Q: What does GW (G₀W₀@PBE) give for ordered Ga$_{0.5}$Al$_{0.5}$N in P3m1, trigonal (+1% isotropic strain within the (0001) plane) (remark: doubtful: the step to a band edge, which was taken from another method's bands, may not hold here)?
A: The theoretical energy band gap is 3.96 eV.

Task: estimate the r2SCAN+rVV10 result for ScGeBi$_3$S$_7$ in P3m1, trigonal.
Answer: atomic volume 24.0 Å³ per atom

Q: What does mBJ give for ordered Ta$_{0.25}$Nb$_{0.75}$P in C2, monoclinic (uniaxial [100] strain of +1.5%)?
A: The theoretical energy band gap is 0.00 eV.

Task: estimate the rev-vdW-DF2 result for ScGe$_2$SbS$_5$ in P3m1, trigonal.
Answer: theoretical energy band gap 0.77 eV

Q: What does DFT-PBEsol give for Ga$_2$AlP$_3$ in I$\bar{4}$m2, tetragonal?
A: The elastic constant C$_{13}$ is 62.28 GPa, the elastic constant C$_{33}$ is 132.1 GPa, the elastic constant C$_{44}$ is 63.94 GPa, the ν$_{VRH}$ is 0.254, the empirically predicted hardness H$_V$ is 7.595 GPa and the longitudinal wave speed c$_L$ in a polycrystal is 6.561 km s⁻¹.

Q: What does DFT (LDA) give for ordered Mg$_{0.5}$Zn$_{0.5}$O in Cm, monoclinic (+1.5% isotropic strain within the (001) plane)?
A: The atomic volume is 11.7 Å³ per atom.

Task: estimate the DFT (LDA) result for W4S5Se3 in P3m1 (-1% biaxial strain in the (0001) plane).
Answer: theoretical energy band gap 0.73 eV

Task: estimate the DFT-PBE result for a sheet of SnO2.
Answer: orientationally averaged effective hole mass (harmonic average) 3.663 m0